DFT results

- wurtzite ZnO in P63mc, As on O's site, charge 0, spin 1/2, about Cs symmetry, nucleus: O with 4 Zn at 1.96 to 1.98 Å, 3.3 Å from the atom with the most spin, mean of 2 alike: HSE06 isotropic ¹⁷O hyperfine coupling a -10.9 MHz, axial ¹⁷O hyperfine coupling b (A∥ = a + 2b) -4.35 MHz, quadrupole coupling eQVzz/h of ¹⁷O -0.96 MHz, field-gradient asymmetry η 0.70, net spin on the atom (in its Voronoi cell) 0.026 electrons, net s spin on the atom (in its PAW sphere) 0.002 electrons
- zinc-blende AlSb, sulfur atom occupying an antimony lattice site: r2SCAN+rVV10 with HSE06 band edges (remark: such peaks were too low in GaN; this method missed its lab check on levels) emission peak if radiative (hole capture at charge 0) 1.40 eV
- bare W(110), reaction HfCp(NMe2)3 → Hf(C5H5)(NMe2)2* + NMe2* (HfCp(NMe2)3 = (cyclopentadienyl)tris(dimethylamido)hafnium) at a full inhibitor layer of trimethoxy(phenyl)silane (bound by SiPh(OMe)3 → SiC9H13O3* + ½ H2; 1.3 per nm²), 1.48 nm² cell: rev-vdW-DF2//r2SCAN+rVV10 (remark: not checked against measurements; from a constrained structure, not a true saddle) transition-state energy (relative to the separated reactants) 2.59 eV, activation barrier (from the adsorbed state) 3.63 eV, shift of the transition-state energy by the inhibitor (inhibited less uninhibited surface, each at its best site) 4.97 eV
- clean Ru(0001) vs. SiOCH modelled as methylated a-SiO₂ with 2.8 Si-CH₃/nm² and 1.4 OH/nm², initial uptake of (1,3-cyclohexadiene)(p-cymene)ruthenium after the inhibitor acetylacetone (enol) (100 Pa; a layer with a one-molecule gap in each cell wherever it stays), 10 Pa precursor partial pressure: transition-state theory on r2SCAN+rVV10 (no better than guessing on published processes) (remark: this method missed its lab check on sticking probabilities; first steps on ideal surfaces, not a film's selectivity; one patch of a glass that a learned potential made; the limits are for a further step that takes 1 s or no time; the slab may have a lower form; this approach missed its lab check on selectivity; uptake on Ru(0001) is rough; uptake on SiOCH may be too low) lower limit of log10 of the uptake rate on Ru(0001) over that on SiOCH (150 °C) 6.7, lower limit of log10 of the uptake rate on Ru(0001) over that on SiOCH (250 °C) 5.4, lower limit of log10 of the uptake rate on Ru(0001) over that on SiOCH (350 °C) 4.7, upper limit of log10 of the uptake rate on Ru(0001) over that on SiOCH (150 °C) 12.0, upper limit of log10 of the uptake rate on Ru(0001) over that on SiOCH (250 °C) 12.2, upper limit of log10 of the uptake rate on Ru(0001) over that on SiOCH (350 °C) 12.5
- zircon-type ZrSiO₄, tungsten at an interstitial site: r²SCAN Bader charge of the W atom (defect charge +6) 3.06 e, Bader charge of the W atom (defect charge +5) 2.71 e, Bader charge of the W atom (defect charge +2) 1.63 e, Bader charge of the W atom (defect charge +1) 1.28 e, Bader charge of the W atom (defect charge 0) 0.90 e, Bader charge of the W atom (defect charge -1) 0.56 e
- substrate-free Hf₀.₅Zr₀.₅O₂ film with a thickness of 5 cation layers, cut parallel to the (111) plane of the polar Pca21 crystal, polarization along the c axis, alternating Hf/Zr layers, OH⁻ added to the positive side and H⁺ to the negative side, 2 of each per 45 Å² surface cell: r2SCAN+rVV10 (remark: the same calculation in HSE06 missed its lab check; it may have no barrier to the lower form; sensitive to the arrangement of H; only metastable; the k-mesh can miss a band edge) ionisation energy (from the bulk band edge, polarization's positive face) 5.76 eV, ionisation energy (from the bulk band edge, polarization's negative face) 5.48 eV
- the gas-phase dissociation HNSi⁻ → SiN + H⁻, parent molecule: iminosilylene: ωB97M-V//ωB97X-D3(BJ) (remark: not checked against measurements; more diffuse functions might bind the anion more; the ion is at best metastable) dissociation energy at 0 K 4.39 eV
- vacancy-compensated Lu-doped Pca2₁ HfO₂, Lu on 6.25% of cation sites and vacancies on 1.56% of O sites, biaxially strained (0%) (001) film, one Hf₃₀Lu₂O₆₃ special quasi-random supercell, monodomain state, direction 1 the long axis and direction 3 the polar axis, with P measured from fluorite: PBEsol (remark: not checked against measurements) elastic constant C11 375 GPa, elastic constant C22 383 GPa, elastic constant C33 381 GPa, elastic constant C23 129 GPa, elastic constant C13 119 GPa, elastic constant C12 150 GPa
- adsorbed Ir monomer on clean NiSi(010) (Miller indices referred to the Pnma cell with shortest edge b): transition-state theory on rev-vdW-DF2 with r2SCAN+rVV10's prefactor (remark: the same calculation in r2SCAN+rVV10 missed its lab check on barriers; the adatom is metastable, as it's lower once it enters or rearranges the surface; probably depends on the cell's size; the thin slab distorts; the surface is metastable, as it has a lower form) rate per path of hopping in the second easiest direction (25 °C) 5.6e-36 s⁻¹, rate per path of hopping in the second easiest direction (100 °C) 2.3e-26 s⁻¹, rate per path of hopping in the second easiest direction (250 °C) 2.1e-15 s⁻¹, rate per path of hopping in the second easiest direction (400 °C) 2.6e-09 s⁻¹
- V_O in amorphous In-Ga-Zn-O (In:Ga:Zn = 2:1:3 at. ratio), realization no. 6 of the 162-atom cell, electron chemical potential at the CBM, atomic reference ½O₂: DD-PBE0 (remark: a learned potential made the glass; not checked against measurements) lowest formation energy plus long-range migration barrier (charge +2) 3.66 eV
- OH-terminated amorphous HfO₂ (6.7 OH nm⁻²), reaction O-H* + Ru(EtCp)(NC4H4) → O-Ru(EtCp)* + pyrrole (Ru(EtCp)(NC4H4) = (ethylcyclopentadienyl)(pyrrolyl)ruthenium), supercell area of 1.19 nm²: ωB97M-V//r2SCAN+rVV10 (remark: r2SCAN+rVV10 missed its lab check on barriers; one patch of a glass that a learned potential made) activation barrier (from the adsorbed state) 2.01 eV, transition-state energy (relative to the separated reactants) -0.03 eV
- gas-phase reaction InMe2(CF3) → InMe2 + CF3: a collision-limit estimate on PBE0-D3(BJ) (remark: not checked against measurements) log10 of an upper bound on the high-pressure rate constant in s⁻¹ (200 °C) -10.2, log10 of an upper bound on the high-pressure rate constant in s⁻¹ (300 °C) -5.3, log10 of an upper bound on the high-pressure rate constant in s⁻¹ (400 °C) -1.8
- β-Si₃N₄, rhodium at an interstitial site, spin state with total moment 1 μB for defect charge -2 and 0 μB for defect charge -3: DD-r2SCAN (remark: one charge is never the lowest (negative U); the same atoms are lower as another defect; such barriers missed their lab check, and real ones can be far lower) classical capture barrier from the configuration-coordinate curves (electron capture at charge -2) 0.04 eV, Marcus capture barrier (electron capture at charge -2) 0.10 eV
- the C54 TiSi2(001) / about 10 Å of melt-quenched TaN / C54 TiSi2(001) junction, the lowest in energy of 3 small samples, listed from the bottom up, close-packed rows parallel, with a the shortest axis and c the longest: r²SCAN (remark: this method missed its lab check; a learned potential made the glass; the parted faces rebuild; it has moments that may be an artifact) relaxed work of separation (at the weakest rigid cut) 2.94 J/m²
- P21/c monoclinic phase of HfO₂ with Zn dopants at 9.38% of cation sites and charge-neutralizing O vacancies at 4.69% of sites, fully relaxed Hf₂₉Zn₃O₆₁ supercell, one special quasi-random structure: LDA mean static permittivity (at fixed strain) 17.0, lowest principal static permittivity (at fixed strain) 15.0, middle principal static permittivity (at fixed strain) 18.0, highest principal static permittivity (at fixed strain) 18.2
- clean (111) surface of iridium, C atom (bonded to O and 2 C, and to Ir of the surface; C-O 1.40 Å, C-C 1.44 to 1.52 Å, C-surface Ir 2.12 Å) of intact adsorbed hexafluoroacetylacetone (enol), θ = 0.98 nm⁻²: PBEsol ΔSCF on r2SCAN+rVV10 geometries (remark: not checked against measurements) core-level C 1s binding-energy shift (relative to C bonded to O and 2 C in gaseous Hhfac, 1.31, 1.36 and 1.52 Å from its heavy neighbours, after adding the adsorbate-free surface's work function) -2.51 eV
- ScSi in Cmcm, Sc_Si-V_Si pair: PBEsol (remark: the same calculation in r2SCAN missed its lab check on diffusion in compounds) migration barrier (along a) 3.36 eV, activation energy of diffusion, formation plus migration (along a, stoichiometric crystal at 300 °C) 8.55 eV, migration barrier (along b) 3.68 eV, activation energy of diffusion, formation plus migration (along b, stoichiometric crystal at 300 °C) 8.87 eV, migration barrier (along c) 1.85 eV, activation energy of diffusion, formation plus migration (along c, stoichiometric crystal at 300 °C) 7.04 eV
- polar orthorhombic (Pca21) Hf0.5Zr0.5O2 with Si on 6.25% of the cation sites and uncompensated vacancies on 3.12% of the O sites, stress-free, one quasi-random Hf15Zr15Si2O62 cell: r2SCAN+rVV10 (remark: the polar phase is strongly distorted) mean Bader charge of Si 2.15 e, mean Bader charge of Hf 2.72 e, mean Bader charge of Zr 2.65 e, mean Bader charge of O -1.37 e
- D022 Al3Hf(112) roughened by a half-monolayer strip of its own atoms between two straight steps, terraces ~11.1 Å wide, 116 Å² lateral cell: PBEsol+SOC + Boltzmann transport (remark: the same calculation in r2SCAN missed its lab check on pure metals) diffuseness 1 - p of electron scattering (share of drift momentum lost, 0 if specular) 0.665, added resistivity times thickness per surface of a thick film (averaged over current directions) 17.78 μΩ cm nm, added resistivity times thickness per surface of a thick film (current along [11-1], parallel to the steps) 18.09 μΩ cm nm, added resistivity times thickness per surface of a thick film (current along [1-10], across the steps) 17.46 μΩ cm nm
- amorphous ternary oxide containing indium and gallium in a mole ratio of 1 to 2, O atom (bonded to 3 In and 1 Ga at 2.11 to 2.31 Å), quenched sample no. 2, free of defects: r2SCAN with semicore states (remark: such values missed their lab check; a learned potential made the glass) quadrupole coupling C_Q of ¹⁷O -2.27 MHz
- amorphous ternary oxide containing indium and gallium in a mole ratio of 1 to 5, In atom (neighbours O at 2.00, 2.04, 2.23, 2.28, 2.45 and 2.47 Å; nearest metal Ga at 3.30 Å; 5.88 Å from the defect) at an O vacancy holding one H (charge 0; as H on metal; the missing O was bonded to 3 Ga; nearest metals Ga at 1.8 Å, Ga at 1.9 Å, Ga at 2.2 Å, Ga at 3.3 Å and In at 3.9 Å): r²SCAN (remark: a learned potential made the glass; the structure isn't a minimum in HSE06; this form is never the stable one in HSE06) net s spin on the atom (in its PAW sphere) 0.003 electrons, net p spin on the atom (in its PAW sphere) 0.001 electrons, net d spin on the atom (in its PAW sphere) 0.000 electrons
- surface reaction CHCHCHCHCC* + O* ⟶ CHCCHCHCC* + OH* on the Mo(110) slab: harmonic transition-state theory on RPBE//rev-vdW-DF2 (remark: a lower path, on which other bonds change too, may exist) log10 of the forward rate constant in s⁻¹ (200 °C, per site at unit coverages) -4.5, log10 of the forward rate constant in s⁻¹ (300 °C, per site at unit coverages) -1.4, log10 of the forward rate constant in s⁻¹ (400 °C, per site at unit coverages) 0.8, log10 of the backward rate constant in s⁻¹ (300 °C, per site at unit coverages) -0.5
- additional copper atom in the amorphous TiSi₂O₆ matrix, q = +1, mean over supercells: r²SCAN (remark: not checked against measurements; a learned potential made the glass) barrier to migrate 10 Å from its lowest site 0.89 eV
- orthorhombic antipolar Hf₀.₅Zr₀.₅O₂ (space group No. 61, Pbca) containing titanium on 6.25% of its cation sites, polar-phase (001) in-plane lattice, ε_∥ = +3%, this phase in its lowest-energy epitaxial orientation, single quasirandom Hf₁₅Zr₁₅Ti₂O₆₄ supercell: r2SCAN+rVV10 (remark: not checked against measurements) energy relative to the polar Pca21 film -10.6 meV per formula unit
- gas-phase reaction e + TiCl₃(OH) → OH⁺ + TiCl₃ + 2e: ωB97M-V//ωB97X-D3(BJ) (remark: not checked against measurements) thermochemical threshold energy at 0 K 17.16 eV
- bare copper(111), bis(diethylamino)silane adsorbed, 10 Pa gas pressure, 1.48 nm² cell: transition-state theory on r2SCAN+rVV10 log10 of the equilibrium fractional coverage by the intact molecule, ignoring reactions (250 °C) 0.0
- the reaction Rh(acac)(cod)* → Rh(acac)* + cod* on Rh(211) precovered with 11.2 H per nm², 1.78 nm² cell, acac: acetylacetonate, cod: 1,5-cyclooctadiene: harmonic transition-state theory on rev-vdW-DF2 (remark: this method missed its lab check on clean surfaces' barriers; a lower path may have been missed; only an estimate, as no saddle converged; may be too fast, as any rise to the separated fragments isn't counted) log10 of the forward rate constant in s⁻¹ (200 °C) 5.1, log10 of the forward rate constant in s⁻¹ (300 °C) 6.5, log10 of the forward rate constant in s⁻¹ (400 °C) 7.4, log10 of the reaction probability per collision from the gas (300 °C, if the layer doesn't block it) 0.0
- amorphous InGaZnO₄ (a-InGaZnO₄), Ga atom (with a share of the trapped electrons; neighbours O at 1.88, 1.91 and 2.15 Å; nearest metal Zn at 2.43 Å; 2.56 Å from the defect) at interstitial H (charge -1; as a hydroxyl; nearest metals In at 2.5 Å, Ga at 2.6 Å, Ga at 2.7 Å, In at 2.8 Å and Ga at 2.9 Å): r²SCAN (remark: such values missed their lab check; a learned potential made the glass; metals trap two of the electrons, and in HSE06 such forms are almost never as stable as charge +1; the sign means little, as η is near 1) quadrupole coupling C_Q of ⁷¹Ga 35.2 MHz, field-gradient asymmetry η 0.99
- an O dangling bond (backed by three Hf) near the interface of amorphous HfO2 on monolayer MoS2, 1.8 Å into the amorphous HfO2 from interface 1, total charge 0, reaction: O-H + H′2 → O-H′ + HH′: RPBE (remark: one path at one site in one model; not checked against measurements) energy of the initial state relative to the neutral passivated site alone and H2 in the gas 0.81 eV, energy of the transition state relative to the neutral passivated site alone and H2 in the gas 1.82 eV, energy of the final state relative to the neutral passivated site alone and H2 in the gas 0.89 eV
- gaseous WF2Cl2, name: dichlorodifluorotungsten: binary-encounter-Bethe (BEB) theory on Hartree-Fock orbitals with an ωB97M-V threshold (remark: not checked against measurements; Hartree-Fock's electronic state may differ from DFT's) electron-impact ionization rate coefficient (Maxwellian electrons, kT = 2 eV) 2.5e-16 m³/s, electron-impact ionization rate coefficient (Maxwellian electrons, kT = 3 eV) 1.9e-15 m³/s, electron-impact ionization rate coefficient (Maxwellian electrons, kT = 5 eV) 1.3e-14 m³/s, electron-impact ionization rate coefficient (Maxwellian electrons, kT = 10 eV) 7.1e-14 m³/s
- hcp Ru, manganese–vacancy pair, at the lowest point of the migration energy curve: r²SCAN local moment on the solute 3.3 μB, change in the total moment from the defect 2.2 μB
- Pt(MeCp)Me3 adsorbed on Si(100)-(2×1), with one F on each dimer atom, coverage 0.85 per nm², intact: r2SCAN+rVV10 (remark: not checked against measurements) adsorption energy (negative if bound) -0.53 eV